## Ga₂Se₂Te (No. 109), -3% uniaxial strain along [001]
r2SCAN meta-GGA results
average transverse strain: 0.528 %

## tetragonal palladous oxide (No. 131), +1% uniaxial strain along [001]
r2SCAN meta-GGA results
average transverse strain: -0.468 %

## W₂NiAl₃ (No. 166), -1.5% uniaxial strain along [0001]
r2SCAN meta-GGA results
average transverse strain: 0.355 %

## MgZn₃S₂Se₂ (No. 160), +0.5% uniaxial strain along [0001]
r2SCAN meta-GGA results
average transverse strain: -0.125 %

## ZrPd₂O₆ (No. 162), +0.5% uniaxial strain along [1-100]
r2SCAN meta-GGA results
average transverse strain: -0.196 %

## CeFeGe3 (I4mm), +2% uniaxial strain along [001]
r2SCAN meta-GGA results
average transverse strain: -0.465 %

## beta-GaS (P63/mmc), -2.25% uniaxial strain along [0001]
r2SCAN+D3(BJ) results
average transverse strain: 0.180 %

## Ra₂AsI (No. 166), -3% uniaxial strain along [11-20]
r2SCAN meta-GGA results
average transverse strain: 0.886 %

## β-beryllium monoxide, -0.5% uniaxial strain along [001]
r2SCAN meta-GGA results
average transverse strain: 0.118 %

## PdPtNi2GeSi (P4mm), -2.4% uniaxial strain along [110]
r2SCAN meta-GGA results
average transverse strain: 0.708 %

## YScAlN3 (P3m1), +1.6% uniaxial strain along [1-100]
r2SCAN meta-GGA results
average transverse strain: -0.412 %

## 4H-carborundum, +2.4% uniaxial strain along [11-20]
r2SCAN meta-GGA results
average transverse strain: -0.327 %

## dhcp palladium, -0.8% uniaxial strain along [11-20]
r2SCAN meta-GGA results
average transverse strain: 0.334 %

## Pt2Se3Te (P3m1), +1% uniaxial strain along [1-100]
r2SCAN+D3(BJ) results
average transverse strain: -0.473 %

## TaP (I41md), -0.8% uniaxial strain along [110]
r2SCAN meta-GGA results
average transverse strain: 0.195 %

## Zn₂GeSiN₄ (No. 121), -1% uniaxial strain along [001]
r2SCAN meta-GGA results
average transverse strain: 0.325 %

## digallium pentatelluride (Ga₂Te₅) (No. 87), -1.2% uniaxial strain along [001]
r2SCAN meta-GGA results
average transverse strain: 0.333 %

## In3GaSe4 (R3m), +1.6% uniaxial strain along [11-20]
r2SCAN+D3(BJ) results
average transverse strain: -0.447 %

## Mg4SSe2Te (P-4m2), +1.6% uniaxial strain along [110]
r2SCAN meta-GGA results
average transverse strain: -0.639 %

## Ba₂RhPd (No. 160), +1.5% uniaxial strain along [1-100]
r2SCAN meta-GGA results
average transverse strain: -0.476 %

## TiMo₃Se₂Te₆ (No. 156), +1% uniaxial strain along [1-100]
r2SCAN+rVV10 results
average transverse strain: -0.224 %

## Zn2SSe (P3m1), +0.75% uniaxial strain along [0001]
r2SCAN meta-GGA results
average transverse strain: -0.167 %

## ScAgSe₂ (No. 160), -1.5% uniaxial strain along [0001]
r2SCAN meta-GGA results
average transverse strain: 0.560 %

## BaPtZn (No. 194), +2% uniaxial strain along [11-20]
r2SCAN meta-GGA results
average transverse strain: -0.796 %